DFT results

amorphous Sn62Zn38 oxide
functional: r2SCAN+rVV10
remark: a learned potential made the glass; this method failed its lab check; its conductivities tend to be low
thermal conductivity (Allen-Feldman, 100 K): 0.440 W m⁻¹ K⁻¹
thermal conductivity (Allen-Feldman, 150 K): 0.582 W m⁻¹ K⁻¹
thermal conductivity (Allen-Feldman, 200 K): 0.681 W m⁻¹ K⁻¹
thermal conductivity (Allen-Feldman, 250 K): 0.750 W m⁻¹ K⁻¹
thermal conductivity (Allen-Feldman, 400 K): 0.856 W m⁻¹ K⁻¹
thermal conductivity (Allen-Feldman, 500 K): 0.888 W m⁻¹ K⁻¹

melt-quenched amorphous Si23As17Te60 (at.%)
functional: r2SCAN+rVV10
remark: a learned potential made the glass; this method failed its lab check; its conductivities tend to be low
thermal conductivity (Allen-Feldman, 100 K): 0.108 W m⁻¹ K⁻¹
thermal conductivity (Allen-Feldman, 150 K): 0.113 W m⁻¹ K⁻¹
thermal conductivity (Allen-Feldman, 200 K): 0.115 W m⁻¹ K⁻¹
thermal conductivity (Allen-Feldman, 250 K): 0.116 W m⁻¹ K⁻¹
thermal conductivity (Allen-Feldman, 400 K): 0.118 W m⁻¹ K⁻¹
thermal conductivity (Allen-Feldman, 500 K): 0.118 W m⁻¹ K⁻¹

melt-quenched amorphous C70H11Si19 (mass density 2.460 g cm⁻³)
functional: r2SCAN+rVV10
remark: a learned potential made the glass; this method failed its lab check; its conductivities tend to be low
thermal conductivity (Allen-Feldman, 100 K): 0.415 W m⁻¹ K⁻¹
thermal conductivity (Allen-Feldman, 150 K): 0.672 W m⁻¹ K⁻¹
thermal conductivity (Allen-Feldman, 200 K): 0.879 W m⁻¹ K⁻¹
thermal conductivity (Allen-Feldman, 250 K): 1.04 W m⁻¹ K⁻¹
thermal conductivity (Allen-Feldman, 400 K): 1.34 W m⁻¹ K⁻¹
thermal conductivity (Allen-Feldman, 500 K): 1.44 W m⁻¹ K⁻¹

melt-quenched amorphous C54Si46 (mass density 2.598 g cm⁻³)
functional: r2SCAN+rVV10
remark: a learned potential made the glass; the glass is under strong stress; this method failed its lab check; its conductivities tend to be low
thermal conductivity (Allen-Feldman, 100 K): 0.525 W m⁻¹ K⁻¹
thermal conductivity (Allen-Feldman, 150 K): 0.833 W m⁻¹ K⁻¹
thermal conductivity (Allen-Feldman, 200 K): 1.05 W m⁻¹ K⁻¹
thermal conductivity (Allen-Feldman, 250 K): 1.20 W m⁻¹ K⁻¹
thermal conductivity (Allen-Feldman, 400 K): 1.42 W m⁻¹ K⁻¹
thermal conductivity (Allen-Feldman, 500 K): 1.49 W m⁻¹ K⁻¹

amorphous Zr76Al24 oxide
functional: r2SCAN+rVV10
remark: a learned potential made the glass; this method failed its lab check; its conductivities tend to be low
thermal conductivity (Allen-Feldman, 100 K): 0.469 W m⁻¹ K⁻¹
thermal conductivity (Allen-Feldman, 150 K): 0.683 W m⁻¹ K⁻¹
thermal conductivity (Allen-Feldman, 200 K): 0.841 W m⁻¹ K⁻¹
thermal conductivity (Allen-Feldman, 250 K): 0.953 W m⁻¹ K⁻¹
thermal conductivity (Allen-Feldman, 400 K): 1.13 W m⁻¹ K⁻¹
thermal conductivity (Allen-Feldman, 500 K): 1.19 W m⁻¹ K⁻¹

amorphous Si60H27N13 at 1.966 g/cm³
functional: r2SCAN+rVV10
remark: a learned potential made the glass; this method failed its lab check; its conductivities tend to be low
thermal conductivity (Allen-Feldman, 600 K): 0.570 W m⁻¹ K⁻¹

melt-quenched amorphous Nb2O5–GeO2 (57.5 mol% Nb2O5, 42.5 mol% GeO2)
functional: r2SCAN+rVV10
remark: a learned potential made the glass; this method failed its lab check; its conductivities tend to be low
thermal conductivity (Allen-Feldman, 600 K): 0.757 W m⁻¹ K⁻¹

melt-quenched amorphous Si74C26 (mass density 2.487 g cm⁻³)
functional: r2SCAN+rVV10
remark: a learned potential made the glass; this method failed its lab check; its conductivities tend to be low
thermal conductivity (Allen-Feldman, 600 K): 0.896 W m⁻¹ K⁻¹

melt-quenched amorphous ZnO–MgO–Ga2O3–Al2O3 (64.4 mol% ZnO, 22.6 mol% MgO, 7.9 mol% Ga2O3, 5.1 mol% Al2O3)
functional: r2SCAN+rVV10
remark: a learned potential made the glass; this method failed its lab check; its conductivities tend to be low
thermal conductivity (Allen-Feldman, 600 K): 0.942 W m⁻¹ K⁻¹

melt-quenched amorphous SiO2–SrO (90 mol% SiO2, 10 mol% SrO)
functional: r2SCAN+rVV10
remark: a learned potential made the glass; this method failed its lab check; its conductivities tend to be low
thermal conductivity (Allen-Feldman, 600 K): 0.996 W m⁻¹ K⁻¹

melt-quenched amorphous SiO2–MgO (78 mol% SiO2, 22 mol% MgO)
functional: r2SCAN+rVV10
remark: a learned potential made the glass; this method failed its lab check; its conductivities tend to be low
thermal conductivity (Allen-Feldman, 600 K): 1.05 W m⁻¹ K⁻¹

melt-quenched amorphous Si59N36B5 (mass density 2.596 g cm⁻³)
functional: r2SCAN+rVV10
remark: a learned potential made the glass; this method failed its lab check; its conductivities tend to be low
thermal conductivity (Allen-Feldman, 100 K): 0.432 W m⁻¹ K⁻¹
thermal conductivity (Allen-Feldman, 150 K): 0.633 W m⁻¹ K⁻¹
thermal conductivity (Allen-Feldman, 200 K): 0.766 W m⁻¹ K⁻¹
thermal conductivity (Allen-Feldman, 250 K): 0.854 W m⁻¹ K⁻¹
thermal conductivity (Allen-Feldman, 400 K): 0.986 W m⁻¹ K⁻¹
thermal conductivity (Allen-Feldman, 500 K): 1.03 W m⁻¹ K⁻¹

melt-quenched amorphous Si0.95B0.05O0.07N1.27
functional: r2SCAN+rVV10
remark: a learned potential made the glass; this method failed its lab check; its conductivities tend to be low
thermal conductivity (Allen-Feldman, 100 K): 0.506 W m⁻¹ K⁻¹
thermal conductivity (Allen-Feldman, 150 K): 0.839 W m⁻¹ K⁻¹
thermal conductivity (Allen-Feldman, 200 K): 1.10 W m⁻¹ K⁻¹
thermal conductivity (Allen-Feldman, 250 K): 1.30 W m⁻¹ K⁻¹
thermal conductivity (Allen-Feldman, 400 K): 1.65 W m⁻¹ K⁻¹
thermal conductivity (Allen-Feldman, 500 K): 1.77 W m⁻¹ K⁻¹

melt-quenched amorphous SiO2–La2O3–Al2O3 (80.2 mol% SiO2, 11.4 mol% La2O3, 8.4 mol% Al2O3)
functional: r2SCAN+rVV10
remark: a learned potential made the glass; this method failed its lab check; its conductivities tend to be low
thermal conductivity (Allen-Feldman, 600 K): 0.890 W m⁻¹ K⁻¹

amorphous Ge35Sb32S33
functional: r2SCAN+rVV10
remark: a learned potential made the glass; this method failed its lab check; its conductivities tend to be low
thermal conductivity (Allen-Feldman, 600 K): 0.181 W m⁻¹ K⁻¹

melt-quenched amorphous In16Se73S11 (at.%)
functional: r2SCAN+rVV10
remark: a learned potential made the glass; this method failed its lab check; its conductivities tend to be low
thermal conductivity (Allen-Feldman, 100 K): 0.139 W m⁻¹ K⁻¹
thermal conductivity (Allen-Feldman, 150 K): 0.146 W m⁻¹ K⁻¹
thermal conductivity (Allen-Feldman, 200 K): 0.149 W m⁻¹ K⁻¹
thermal conductivity (Allen-Feldman, 250 K): 0.150 W m⁻¹ K⁻¹
thermal conductivity (Allen-Feldman, 400 K): 0.152 W m⁻¹ K⁻¹
thermal conductivity (Allen-Feldman, 500 K): 0.152 W m⁻¹ K⁻¹

melt-quenched amorphous As13Te87 (at.%)
functional: r2SCAN+rVV10
remark: a learned potential made the glass; this method failed its lab check; its conductivities tend to be low
thermal conductivity (Allen-Feldman, 100 K): 0.136 W m⁻¹ K⁻¹
thermal conductivity (Allen-Feldman, 150 K): 0.141 W m⁻¹ K⁻¹
thermal conductivity (Allen-Feldman, 200 K): 0.142 W m⁻¹ K⁻¹
thermal conductivity (Allen-Feldman, 250 K): 0.143 W m⁻¹ K⁻¹
thermal conductivity (Allen-Feldman, 400 K): 0.144 W m⁻¹ K⁻¹
thermal conductivity (Allen-Feldman, 500 K): 0.144 W m⁻¹ K⁻¹

melt-quenched amorphous TiO2–GeO2 (67 mol% TiO2, 33 mol% GeO2)
functional: r2SCAN+rVV10
remark: a learned potential made the glass; this method failed its lab check; its conductivities tend to be low
thermal conductivity (Allen-Feldman, 600 K): 1.07 W m⁻¹ K⁻¹

amorphous Si51Li33B16 oxide
functional: r2SCAN+rVV10
remark: a learned potential made the glass; this method failed its lab check; its conductivities tend to be low
thermal conductivity (Allen-Feldman, 100 K): 0.422 W m⁻¹ K⁻¹
thermal conductivity (Allen-Feldman, 150 K): 0.598 W m⁻¹ K⁻¹
thermal conductivity (Allen-Feldman, 200 K): 0.723 W m⁻¹ K⁻¹
thermal conductivity (Allen-Feldman, 250 K): 0.814 W m⁻¹ K⁻¹
thermal conductivity (Allen-Feldman, 400 K): 0.974 W m⁻¹ K⁻¹
thermal conductivity (Allen-Feldman, 500 K): 1.03 W m⁻¹ K⁻¹

melt-quenched amorphous Ge28As21Se51 (at.%)
functional: r2SCAN+rVV10
remark: a learned potential made the glass; this method failed its lab check; its conductivities tend to be low
thermal conductivity (Allen-Feldman, 100 K): 0.147 W m⁻¹ K⁻¹
thermal conductivity (Allen-Feldman, 150 K): 0.157 W m⁻¹ K⁻¹
thermal conductivity (Allen-Feldman, 200 K): 0.162 W m⁻¹ K⁻¹
thermal conductivity (Allen-Feldman, 250 K): 0.164 W m⁻¹ K⁻¹
thermal conductivity (Allen-Feldman, 400 K): 0.167 W m⁻¹ K⁻¹
thermal conductivity (Allen-Feldman, 500 K): 0.168 W m⁻¹ K⁻¹

melt-quenched amorphous Al2O3–SiO2 (80.2 mol% Al2O3, 19.8 mol% SiO2)
functional: r2SCAN+rVV10
remark: a learned potential made the glass; this method failed its lab check; its conductivities tend to be low
thermal conductivity (Allen-Feldman, 100 K): 0.544 W m⁻¹ K⁻¹
thermal conductivity (Allen-Feldman, 150 K): 0.865 W m⁻¹ K⁻¹
thermal conductivity (Allen-Feldman, 200 K): 1.11 W m⁻¹ K⁻¹
thermal conductivity (Allen-Feldman, 250 K): 1.29 W m⁻¹ K⁻¹
thermal conductivity (Allen-Feldman, 400 K): 1.60 W m⁻¹ K⁻¹
thermal conductivity (Allen-Feldman, 500 K): 1.70 W m⁻¹ K⁻¹

melt-quenched amorphous Sb31Te34Se35 (at.%)
functional: r2SCAN+rVV10
remark: a learned potential made the glass; this method failed its lab check; its conductivities tend to be low
thermal conductivity (Allen-Feldman, 100 K): 0.149 W m⁻¹ K⁻¹
thermal conductivity (Allen-Feldman, 150 K): 0.156 W m⁻¹ K⁻¹
thermal conductivity (Allen-Feldman, 200 K): 0.159 W m⁻¹ K⁻¹
thermal conductivity (Allen-Feldman, 250 K): 0.160 W m⁻¹ K⁻¹
thermal conductivity (Allen-Feldman, 400 K): 0.161 W m⁻¹ K⁻¹
thermal conductivity (Allen-Feldman, 500 K): 0.162 W m⁻¹ K⁻¹

melt-quenched amorphous La2O3–TiO2 (34.2 mol% La2O3, 65.8 mol% TiO2)
functional: r2SCAN+rVV10
remark: a learned potential made the glass; this method failed its lab check; its conductivities tend to be low
thermal conductivity (Allen-Feldman, 600 K): 0.926 W m⁻¹ K⁻¹

amorphous Si25As5Se70
functional: r2SCAN+rVV10
remark: a learned potential made the glass; this method failed its lab check; its conductivities tend to be low
thermal conductivity (Allen-Feldman, 600 K): 0.148 W m⁻¹ K⁻¹